When an In atom (with a share of the trapped electrons; neighbours O at 2.10, 2.31 and 2.43 Å; nearest metal Zn at 2.64 Å; 2.85 Å from the defect) at interstitial H (charge -1; as a hydroxyl; nearest metals Ga at 2.3 Å, Ga at 2.5 Å, Zn at 2.8 Å, In at 2.9 Å and In at 3.0 Å) in a-InGaZnO4 is calculated with HSE06 ΔSCF on r2SCAN geometries (remark: not checked against measurements; a learned potential made the glass; it may ionize in a larger cell; metals trap two of the electrons, and in HSE06 such forms are almost never as stable as charge +1; includes a lasting rearrangement of the glass; without the cell's charged background, about 0.2 eV higher per unit of positive charge), the ΔE_B(In 3d) with respect to the pristine-film In average is -0.51 eV.